DFT results

compound  system  method  remark  stable charge across the gap of In0.5Ga0.5As [e]
a Ga dangling bond (backed by three As) with added OH near the interface of Al2O3 on In0.5Ga0.5As(110)  1.1 Å into the In0.5Ga0.5As from interface 1, the upper (110) face of In0.5Ga0.5As against Al2O3  HISS  one site in one model; shallow levels aren't counted; a lower structure may be missing; the passivant also bonds to other atoms  0.00